Calculated properties

RPBE on r2SCAN+rVV10 geometries gives one Au atom on free-standing pristine monolayer 1H-WSe2, at 6% biaxial tension (remark: the same calculation in r2SCAN+rVV10 missed its lab check) a depth of the deepest binding site below the free-atom energy (positive if bound) of 0.28 eV and a transition-state energy relative to the isolated atom, for passage through the sheet of 1.69 eV.
RPBE on r2SCAN+rVV10 geometries gives single Mo atom on suspended 1H-MoS2 monolayer with a nearest opposite-face pair of S vacancies at 2% biaxial tension (remark: the same calculation in r2SCAN+rVV10 missed its lab check) a depth of the deepest binding site below the free-atom energy (positive if bound) of 3.60 eV, a transition-state energy relative to the isolated atom, for passage through the sheet of -1.52 eV, an energy change from an adatom on the pristine sheet to the most stable site of -2.58 eV and a saddle-point energy for permeation through the sheet, relative to an adatom on the pristine sheet of -0.50 eV.
rev-vdW-DF2 gives one Ta atom on defect-free freestanding single-layer 1H-TaS2 (remark: the same calculation in r2SCAN+rVV10 missed its lab check) a depth of the deepest binding site below the free-atom energy (positive if bound) of 7.34 eV, a transition-state energy relative to the isolated atom, for passage through the sheet of -4.65 eV, a most favourable site energy per Ta atom relative to bulk Ta of 0.92 eV and a transition-state energy for passing through the sheet, relative to bulk Ta of 3.61 eV.
RPBE on r2SCAN+rVV10 geometries gives one Cd atom on free-standing graphene with a divacancy whose 4 rim atoms each carry one H (remark: the same calculation in r2SCAN+rVV10 missed its lab check) a depth of the deepest binding site below the free-atom energy (positive if bound) of -0.14 eV, a transition-state energy relative to the isolated atom, for passage through the sheet of 4.38 eV, an energy change from an adatom on the pristine sheet to the most stable site of 0.02 eV and a saddle-point energy for permeation through the sheet, relative to an adatom on the pristine sheet of 4.26 eV.
PBEsol on rescaled r2SCAN geometries gives the O-O pair (interstitial O) in Al (Fm-3m) (108-site supercell, 2.68 Å apart, sharing 1 host neighbour, each O beside 4 Al) (remark: not checked against measurements; takes r2SCAN's k-mesh correction, which is too large for this functional) a binding energy (positive for attraction) of 0.282 eV.
r2SCAN+rVV10 predicts that isolated Ag atom on a suspended pristine 1T-SnS2 monolayer (remark: this method missed its lab check) has a depth of the deepest binding site below the free-atom energy (positive if bound) of 1.71 eV, a transition-state energy relative to the isolated atom, for passage through the sheet of 1.07 eV, a most favourable site energy per Ag atom relative to bulk Ag of 1.46 eV and a transition-state energy for passing through the sheet, relative to bulk Ag of 4.24 eV.
rev-vdW-DF2 on r2SCAN+rVV10 geometries predicts that one Ta atom on free-standing monolayer 1H-MoS2 with a 21.8° tilt boundary of pentagons and heptagons, with S-S bonds (remark: the same calculation in r2SCAN+rVV10 missed its lab check) has a depth of the deepest binding site below the free-atom energy (positive if bound) of 9.74 eV and an energy change from an adatom on the pristine sheet to the most stable site of -6.57 eV.
r2SCAN+rVV10 gives single Y atom on suspended single-layer 1T-HfSe2 with one V_Se in the top face (remark: this method missed its lab check; a site away from the opening is lower) a depth of the deepest binding site below the free-atom energy (positive if bound) of 4.41 eV, a most favourable site energy per Y atom relative to bulk Y of -0.08 eV and an energy change from an adatom on the pristine sheet to the most stable site of -0.23 eV.
rev-vdW-DF2 on r2SCAN+rVV10 geometries gives single Sn atom on freestanding 1H-phase WSe2 monolayer with two Se vacancies on opposite faces at nearest sites (remark: the same calculation in r2SCAN+rVV10 missed its lab check) a depth of the deepest binding site below the free-atom energy (positive if bound) of 2.83 eV, a transition-state energy relative to the isolated atom, for passage through the sheet of 0.25 eV, an energy change from an adatom on the pristine sheet to the most stable site of -1.86 eV and a saddle-point energy for permeation through the sheet, relative to an adatom on the pristine sheet of 1.22 eV.
RPBE on rescaled r2SCAN geometries predicts that interstitial B paired with interstitial C in Cu (Fm-3m) (supercell, N_sites = 108) (remark: not checked against measurements; the lone B has another site of nearly the same energy) has a binding energy of the lowest-energy configuration found (positive = attractive) of 0.330 eV.
rev-vdW-DF2 on r2SCAN+rVV10 geometries gives isolated indium atom on a free-standing hexagonal BN monolayer with a single nitrogen vacancy (remark: the same calculation in r2SCAN+rVV10 missed its lab check) a depth of the deepest binding site below the free-atom energy (positive if bound) of 1.84 eV, a transition-state energy relative to the isolated atom, for passage through the sheet of 3.43 eV, an energy change from an adatom on the pristine sheet to the most stable site of -1.55 eV and a saddle-point energy for permeation through the sheet, relative to an adatom on the pristine sheet of 3.72 eV.
rev-vdW-DF2 predicts that one Sc atom on free-standing monolayer 1H-TaS2 with one Ta vacancy (remark: the same calculation in r2SCAN+rVV10 missed its lab check) has a depth of the deepest binding site below the free-atom energy (positive if bound) of 9.99 eV, a most favourable site energy per Sc atom relative to bulk Sc of -5.87 eV and an energy change from an adatom on the pristine sheet to the most stable site of -3.58 eV.
HSE06+rVV10 on r2SCAN+rVV10 geometries gives Pd adatom on freestanding 1T-PtSe2 (monolayer) with an isolated Pt vacancy (remark: the same calculation in r2SCAN+rVV10 missed its lab check; a much deeper state that heals the lattice may be missing) a depth of the deepest binding site below the free-atom energy (positive if bound) of 4.39 eV and an energy change from an adatom on the pristine sheet to the most stable site of -2.19 eV.
HSE06+rVV10 on r2SCAN+rVV10 geometries predicts that Sr/h-BN (one Sr atom, pristine unsupported monolayer) (remark: the same calculation in r2SCAN+rVV10 missed its lab check) has a depth of the deepest binding site below the free-atom energy (positive if bound) of 0.24 eV and a transition-state energy relative to the isolated atom, for passage through the sheet of 9.50 eV.
r2SCAN+rVV10 predicts that isolated Ir atom on a suspended pristine 1T-TiS2 monolayer (remark: this method missed its lab check) has a depth of the deepest binding site below the free-atom energy (positive if bound) of 5.47 eV, a transition-state energy relative to the isolated atom, for passage through the sheet of -4.03 eV, a most favourable site energy per Ir atom relative to bulk Ir of 2.11 eV and a transition-state energy for passing through the sheet, relative to bulk Ir of 3.55 eV.
RPBE on r2SCAN+rVV10 geometries gives Li adatom on freestanding h-BN monolayer with a B vacancy, biaxially stretched by 2% (remark: the same calculation in r2SCAN+rVV10 missed its lab check) a depth of the deepest binding site below the free-atom energy (positive if bound) of 4.87 eV, a transition-state energy relative to the isolated atom, for passage through the sheet of -3.50 eV, an energy change from an adatom on the pristine sheet to the most stable site of -4.93 eV and a saddle-point energy for permeation through the sheet, relative to an adatom on the pristine sheet of -3.56 eV.
HSE06+rVV10 on r2SCAN+rVV10 geometries gives one Al atom on free-standing graphene with a six-atom hole (one ring) (remark: the same calculation in r2SCAN+rVV10 missed its lab check) a depth of the deepest binding site below the free-atom energy (positive if bound) of 6.68 eV and an energy change from an adatom on the pristine sheet to the most stable site of -5.55 eV.
r2SCAN+rVV10 predicts that one Ni atom on free-standing monolayer 1H-WS2 with O in place of one S of the upper face (remark: this method missed its lab check) has a depth of the deepest binding site below the free-atom energy (positive if bound) of 2.98 eV, a transition-state energy relative to the isolated atom, for passage through the sheet of 1.54 eV, a most favourable site energy per Ni atom relative to bulk Ni of 1.87 eV, a transition-state energy for passing through the sheet, relative to bulk Ni of 6.39 eV, an energy change from an adatom on the pristine sheet to the most stable site of 0.02 eV and a saddle-point energy for permeation through the sheet, relative to an adatom on the pristine sheet of 4.53 eV.
rev-vdW-DF2 on r2SCAN+rVV10 geometries gives one Mn atom on free-standing graphene with a four-atom hole (one C and its three neighbours) (remark: the same calculation in r2SCAN+rVV10 missed its lab check) a depth of the deepest binding site below the free-atom energy (positive if bound) of 3.23 eV and an energy change from an adatom on the pristine sheet to the most stable site of -3.03 eV.
RPBE on r2SCAN+rVV10 geometries gives free-standing defect-free graphene with one Ru adatom, at 4% biaxial tensile strain (remark: the same calculation in r2SCAN+rVV10 missed its lab check) a depth of the deepest binding site below the free-atom energy (positive if bound) of 1.43 eV and a transition-state energy relative to the isolated atom, for passage through the sheet of 5.42 eV.
RPBE on r2SCAN+rVV10 geometries gives one Pd adatom on free-standing monolayer 1H-MoS2 with a 21.8° pentagon-heptagon tilt boundary containing S-S bonds (remark: the same calculation in r2SCAN+rVV10 missed its lab check) a depth of the deepest binding site below the free-atom energy (positive if bound) of 2.54 eV, a transition-state energy relative to the isolated atom, for passage through the sheet of -1.51 eV, an energy change from an adatom on the pristine sheet to the most stable site of -1.01 eV and a saddle-point energy for permeation through the sheet, relative to an adatom on the pristine sheet of 0.02 eV.
rev-vdW-DF2 on r2SCAN+rVV10 geometries gives single Mg atom on suspended single-layer 1T-SnS2 with one V_S in the top face (remark: the same calculation in r2SCAN+rVV10 missed its lab check; a lower state that displaces an atom of the sheet isn't counted) a depth of the deepest binding site below the free-atom energy (positive if bound) of 3.56 eV and an energy change from an adatom on the pristine sheet to the most stable site of -1.42 eV.
r2SCAN+rVV10 predicts that lone lead adatom on suspended monolayer 1H-WSe2 with a tungsten monovacancy (remark: this method missed its lab check) has a depth of the deepest binding site below the free-atom energy (positive if bound) of 3.39 eV, a transition-state energy relative to the isolated atom, for passage through the sheet of -1.87 eV, a most favourable site energy per Pb atom relative to bulk Pb of -0.29 eV, a transition-state energy for passing through the sheet, relative to bulk Pb of 1.23 eV, an energy change from an adatom on the pristine sheet to the most stable site of -2.47 eV and a saddle-point energy for permeation through the sheet, relative to an adatom on the pristine sheet of -0.95 eV.
RPBE on r2SCAN+rVV10 geometries predicts that lone chromium adatom on suspended monolayer 1H-MoTe2 with a molybdenum monovacancy (remark: the same calculation in r2SCAN+rVV10 missed its lab check) has a depth of the deepest binding site below the free-atom energy (positive if bound) of 6.67 eV, a transition-state energy relative to the isolated atom, for passage through the sheet of -1.98 eV, an energy change from an adatom on the pristine sheet to the most stable site of -6.02 eV and a saddle-point energy for permeation through the sheet, relative to an adatom on the pristine sheet of -1.33 eV.